Calculated properties

Task: estimate the ωB97M-V//r2SCAN+rVV10 result for the reaction Hf* + 4 F* + 3 SiBr4(g) → Hf vacancy + HfFBr3(g) + 3 SiFBr3(g) at a top Hf atom (originally bonded to 5 F and 1 O) on am-HfO2 with 6.7 F per nm² of surface (1.19 nm² cell) (remark: r2SCAN+rVV10 missed its lab check on which materials etch; one patch of a glass that a learned potential made; the surface is metastable, as it has a lower form).
Answer: ΔE_rxn per atom removed (overall reaction) 3.45 eV

Q: What does scalar-relativistic Hartree-Fock give for a neutral S atom interacting with a neutral Ga atom in vacuum (lowest electronic state found, relative to the separate atoms) (remark: not checked against measurements)?
A: The interaction energy at a separation of 0.5 Å is 975.8 eV, the interaction energy at a separation of 0.6 Å is 543.4 eV, the interaction energy at a separation of 0.7 Å is 304.3 eV, the interaction energy at a separation of 0.8 Å is 180.3 eV, the interaction energy at a separation of 0.9 Å is 112.9 eV and the interaction energy at a separation of 1 Å is 73.40 eV.

Task: estimate the HISS result for fluorine incorporated in place of oxygen in an amorphous oxide of In, Ga and Zn in the atomic ratio 2:1:2 (at an O site originally bonded to Ga at 1.78 Å, Ga at 1.91 Å, In at 2.15 Å) (remark: a learned potential made the glass; not checked against measurements; one site in one model).
Answer: ΔE for filling V_O with ½F2 (q = 0 → +1, E_F = E_CBM, negative if favorable) -4.48 eV and ΔE for filling V_O with ½F2 (q = +2 → +1, E_F = E_CBM, negative if favorable) -4.82 eV

Task: estimate the PBE0-D3(BJ) result for gaseous ZnMe(NEtMe).
Answer: permanent electric dipole moment 0.24 D, HOMO level -5.55 eV, calculated frontier orbital energy gap 5.24 eV, ZPE 380.4 kJ/mol, S⦵(298 K) 405 J/(mol K) and harmonic vibrational frequency of the most intense IR band 2950 1/cm

Q: What does harmonic transition-state theory on r2SCAN+rVV10//rev-vdW-DF2 give for CH3CH(CH3)NC* + O* → CH3CH(CH2)NC* + OH* on Ni(111) (remark: the same calculation in rev-vdW-DF2 missed its lab check on barriers)?
A: The log10 of the forward rate constant in site⁻¹ s⁻¹ at 200 °C and unit coverages is -0.9, the log10 of the forward rate constant in site⁻¹ s⁻¹ at 300 °C and unit coverages is 1.4, the log10 of the forward rate constant in site⁻¹ s⁻¹ at 400 °C and unit coverages is 3.0 and the log10 of the reverse rate constant in s⁻¹ at 300 °C, per site at unit coverages is 4.9.

Q: What does scalar-relativistic ωB97M-V give for a neutral Sn atom interacting with a neutral Ba atom in vacuum (lowest electronic state found, classical scattering by the repulsive part of the potential, by centre-of-mass energy) (remark: not checked against measurements)?
A: The diffusion cross-section Q⁽¹⁾ at E = 100 eV is 6.13 Å², the diffusion cross-section Q⁽¹⁾ at E = 300 eV is 3.81 Å², the diffusion cross-section Q⁽¹⁾ at E = 1000 eV is 2.13 Å² and the diffusion cross-section Q⁽¹⁾ at E = 3000 eV is 1.13 Å².

Q: What does PBEsol (partly with r2SCAN force constants) + T-matrix and Boltzmann transport give for Sn at the Al position (Sn_Al) in zinc-blende AlP (space group F-43m) (charge +1, no free-carrier scattering, 1e20 defects/cm³, 300 K, relaxation-time approximation) (remark: the same calculation in r2SCAN missed its lab check on dopants that give free carriers; the defect's scattering is probably a little low)?
A: The phonon frequency at 50% thermal conductivity accumulation is 3.3 THz and the phonon mean free path (MFP) at which cumulative κ reaches 50% of the total is 80 nm.

Task: estimate the r2SCAN result for Ar hopping between interstitial positions in β-Si3N4 (path: the lowest for long-range travel along one line, charge 0) (remark: not checked against measurements).
Answer: migration barrier at a hydrostatic volumetric strain of -1.5% 0.047 eV, migration barrier at a hydrostatic volumetric strain of +1.5% 0.050 eV, diffusion barrier at -2% equibiaxial strain in the (001) plane 0.060 eV, diffusion barrier at +2% equibiaxial strain in the (001) plane 0.038 eV, activation energy for migration with uniaxial stress along [100] giving -1% strain 0.051 eV and activation energy for migration with uniaxial stress along [100] giving +1% strain 0.047 eV

Q: What does RPBE give for N at the bcc Mo Σ11 (113)[1-10] symmetric tilt boundary (one solute atom per 0.99 nm²) (remark: only its sign in r2SCAN was checked against measurements)?
A: The ΔW_sep per solute atom (Rice-Wang), solute at the most stable site of either fracture surface, negative for embrittlement is -0.38 eV.

Task: estimate the r2SCAN result for oxygen vacancy in amorphous In–Zn–O (In:Zn = 1:5) (150-atom sample no. 4, Fermi level at the conduction band minimum, against ½O2) (remark: a learned potential made the glass; not checked against measurements; corrected for the glass's own relaxation).
Answer: ΔE_f of the most stable configuration among the sites, q = +2 1.53 eV

Task: estimate the r2SCAN+rVV10 result for epitaxial Ru lattice-matched in-plane to TiN(111), with a full layer of O at the positions of the next N atoms.
Answer: in-plane biaxial strain relative to the film's own bulk hcp (0001) (positive = tensile) 10.8 %

Q: What does DD-r2SCAN give for B on Ga's site next to F on N's site in wurtzite GaN (space group P63mc) (in its lowest form at each charge) (remark: not checked against measurements)?
A: The relaxation volume at charge +2, Fermi level at the top of the valence band is -4.2 Å^3, the charge-state +2 relaxation volume, Fermi level pinned to the conduction band edge is 7.9 Å^3, the slope of defect formation energy vs. (001) biaxial tensile strain, charge state +2, Fermi level at VBM is -31 meV/%, the rate of change of the formation energy with uniaxial-stress tensile strain along [100], q = +2, Fermi energy at the valence band edge, lowest value over orientations is -48 meV/% and the maximum strain derivative of the defect formation energy over orientations, uniaxial tension along [100], charge state +2, Fermi level at the VBM is 66 meV/%.

Q: What does rev-vdW-DF2 give for the band of the antisymmetric Si-H stretch of SiH2 bonded to Si (one mode per cell) at the reacting site after the step Si2H6(g) → Si2H5* + H* (at the two atoms of one dimer (bare Si and bare Si)) on clean Si0.75Ge0.25(001)-2×1 (2.4 nm² cell) (remark: the product may have lower forms)?
A: The bond length averaged over the stretching bonds is 1.497 Å.

Task: estimate the r2SCAN+rVV10 result for one Ne atom in organosilicate glass (SiCOH) with CH3/Si = 1 (Si22C22O33H66 model) (at one cell's lowest site, centred 2.37 Å from the nearest atom of the undisturbed glass, closest contact Ne to H 2.54 Å) (remark: not checked against measurements; the glass is a bond-switching model).
Answer: solution energy (relative to the free gas, negative if bound) -0.12 eV and zero-point energy correction to the solution energy 0.01 eV

Q: What does transition-state theory on rev-vdW-DF2//r2SCAN+rVV10 give for the reaction [C2H3O2]* + Ru(acac)3 → acac* + [C2H3O2]Ru(acac)2 (Ru(acac)3 = tris(acetylacetonato)ruthenium) at a full inhibitor layer of acetic acid (bound by AcOH + OH* → C2H3O2* + H2O; 3.4 per nm²), less one molecule per cell, on a-SiO2 (4.1 OH/nm²) (1.45 nm² cell, gas at 10 Pa) (remark: not checked against measurements; crowded by its periodic images; one patch of a glass that a learned potential made; the slab has a lower form; with estimated vibrations)?
A: The log10 of the forward rate constant from the adsorbed state (s⁻¹) at 250 °C is -11.4.

Task: estimate the scalar-relativistic r2SCAN result for an isolated pair of neutral Li and B atoms (lowest electronic state found, spin-unrestricted).
Answer: S² expectation value at an internuclear distance of 1.2 Å 2.07, S² expectation value at an internuclear distance of 1.3 Å 2.05, S² expectation value at an internuclear distance of 1.4 Å 2.02, S² expectation value at an internuclear distance of 1.5 Å 2.01, S² expectation value at an internuclear distance of 1.6 Å 2.01 and S² expectation value at an internuclear distance of 1.8 Å 2.01

Task: estimate the r2SCAN result for an extra K atom in amorphous SiOₓ with x = 1.5 (charge +1, mean over cells' lowest sites) (remark: this method missed its lab check; the glass is a bond-switching model).
Answer: shortest K–X distance (X = any atom) 2.78 Å

Q: What does r2SCAN give for the asymmetric 40.5° grain boundary (5 -14 3)/(-5 -13 6) (Σ23) in CsCl-type OsAl (remark: not checked against measurements; a lower structure may exist)?
A: The γ_GB is 1.63 J/m².

Task: estimate the r2SCAN with HSE06 band edges result for interstitial Mn in wurtzite ZnO (space group P63mc) (remark: a lower state may be missing; an unsure finite-size correction).
Answer: E_ZPL (electron capture, initial charge +3) 1.97 eV, reorganization energy for electron capture by the q = +3 defect 1.13 eV, ⟨ħω⟩ (e⁻ capture, initial q = +3) 48 meV, lower bound on the Huang–Rhys factor S for electron capture in charge state +3 23.4, configuration-coordinate crossing-point barrier for electron capture by the +3 charge state 0.16 eV and PL FWHM (300 K, electron capture, initial charge +3) 0.64 eV

Q: What does LAK on r2SCAN geometries give for a Zn atom (bonded to 4 O; 3.59 Å from the defect) at interstitial H (charge -1; as H on metal; nearest metals Zn at 1.6 Å, Zn at 1.7 Å, Ga at 2.7 Å, Zn at 3.1 Å and In at 3.1 Å) in amorphous InGaZnO4 of low density (5.24 g/cm³) (remark: such values missed their lab check; a learned potential made the glass; usually not the lowest form at this charge)?
A: The nuclear quadrupole coupling constant C_Q of ⁶⁷Zn is 18.5 MHz.

Q: What does scalar-relativistic CCSD(T) give for a neutral V atom interacting with a neutral Mn atom in vacuum (lowest electronic state found, relative to the separate atoms) (remark: not checked against measurements)?
A: The interaction energy at a separation of 0.6 Å is 528.5 eV, the interaction energy at a separation of 0.7 Å is 276.1 eV, the interaction energy at a separation of 0.8 Å is 151.0 eV, the interaction energy at a separation of 0.9 Å is 85.16 eV, the interaction energy at a separation of 1 Å is 47.72 eV and the interaction energy at a separation of 1.1 Å is 25.38 eV.

Q: What does PBE0-D3(BJ)//ωB97X-D3(BJ) give for the gas-phase ion-pair formation e⁻ + TaF5(CO) → TaF4(CO)⁺ + F⁻ + e⁻ (remark: not checked against measurements)?
A: The E_th (thermochemical, 0 K) is 9.85 eV.

Task: estimate the r2SCAN-D4//PBE0-D3(BJ) result for the gas-phase reaction CoI2 + H2 → CoHI + HI (remark: not checked against measurements; the saddle lies below the separated products; spin-orbit coupling is treated only roughly; oxidative addition wasn't searched).
Answer: apparent enthalpy barrier of the single step at 298 K, relative to infinitely separated reactants 139.2 kJ/mol

Task: estimate the transition-state theory on HSE06-D3(BJ)//r2SCAN+rVV10 result for the reaction SiH3Cl(g) → SiH3* + Cl* (dissociative adsorption) at neighbouring atoms of two dimers in one row (bare Ge and bare Ge) on hydrogen-passivated (2×1) reconstruction of the silicon (001) surface, outside the reaction site (2.36 nm² cell) (remark: r2SCAN+rVV10 missed its lab check on barriers).
Answer: lg(k/s⁻¹), adsorbed state → TS, at 800 °C 11.4 and lg(k/s⁻¹), adsorbed state → TS, at 1000 °C 11.4